First-principles data

With hybrid DFT (HSE06), we obtain for the Be(Al)-Ca(Al) complex in 2H-AlN (charge -1, spin 1/2, about C1 symmetry, nucleus: Be with 4 N at 1.79 to 1.82 Å, part of the defect, 1.79 Å from the atom with the most spin) a principal ⁹Be hyperfine value (smallest in size) of 2.69 MHz, a principal ⁹Be hyperfine value (middle in size) of 5.15 MHz and a principal ⁹Be hyperfine value (largest in size) of 6.07 MHz. Calculations on the Be(Ga)-Cl(O) complex in beta-Ga2O3 [C2/m] (charge +1, spin 1/2, on the Ga site with 4 O at a mean 1.84 Å and the O site with 3 Ga at a mean 1.91 Å, about C1 symmetry, nucleus: Be with 3 O at 1.57 to 1.68 Å and 1 Cl at 2.15 Å, part of the defect, 1.68 Å from the atom with the most spin) with hybrid DFT (HSE06) yield a principal ⁹Be hyperfine value (smallest in size) of 0.71 MHz, a principal ⁹Be hyperfine value (middle in size) of 3.83 MHz and a principal ⁹Be hyperfine value (largest in size) of 4.36 MHz.